DFT results

1. Si3CGe2 in Cm, #8, N_C center (site 1 of 2), site fraction 1/6: PBEsol density of states N(E) averaged over approximately EF ± 0.4 eV 0.132 states/eV per atom
2. Ta6C2N in P312, Se substituting for C (site 1 of 2), 1 in 6: PBE density of states N(E) averaged over approximately EF ± 0.4 eV 0.359 states/eV per atom
3. orthorhombic NiGe in Pnma, (010) surface, 5.2 Å film: LDA density of states N(E) averaged over approximately EF ± 0.4 eV 0.543 states/eV per atom
4. V2MnFe in P4/mmm, #123, neutral Fe_Mn center, 32-site supercell: PBE density of states N(E) averaged over approximately EF ± 0.4 eV 0.957 states/eV per atom, spin polarization near the Fermi level 36.49 %, net spin magnetisation per cell 6.292 Bohr magnetons, maximum spin magnetic moment on a single atom 1.039 Bohr magnetons
5. MoReS4 in Pmma, #51: PBE+D3(BJ) density of states N(E) averaged over approximately EF ± 0.4 eV 0.415 states/eV per atom
6. ordered HfSSe0.5Te0.5 in Pm, #6, neutral Va_S center (site 1 of 2), 24-site supercell: LDA density of states N(E) averaged over approximately EF ± 0.4 eV 0.369 states/eV per atom
7. Cu3Au-type PdCu3: PBE density of states N(E) averaged over approximately EF ± 0.4 eV 0.369 states/eV per atom
8. LaCu2Si2 in I4/mmm, #139: r2SCAN density of states N(E) averaged over approximately EF ± 0.4 eV 0.271 states/eV per atom